C11H12FIN4O3 (P1, #1) | r²SCAN+rVV10 | calculated lowest direct bandgap 3.360 eV
ordered Cd0.6Mg0.4Se (Imm2, #44) | r²SCAN0 | calculated lowest direct bandgap 3.096 eV
ordered MgCu2Si0.5Ge0.5S3Se (Cm, #8), at 5 GPa | HSE06 | calculated lowest direct bandgap 2.303 eV | hole effective mass (harmonic mean over directions) 0.566 m₀
magnesium zirconium oxide MgZrO3 (P4mm, #99) | HSE06 | calculated lowest direct bandgap 4.129 eV
CdGa2Te4 (P-42m) | LDA | calculated lowest direct bandgap 0.533 eV
sodium silver aluminum chloride NaAg2AlCl6 (R3, #146) | LDA | calculated lowest direct bandgap 2.662 eV
ordered CdSe0.125Te0.875 (Fmm2, #42) | PBEsol+D3 | calculated lowest direct bandgap 0.588 eV
P2Se3 (P-3m1), on the lattice of As2Se3 | r²SCAN0 | calculated lowest direct bandgap 1.621 eV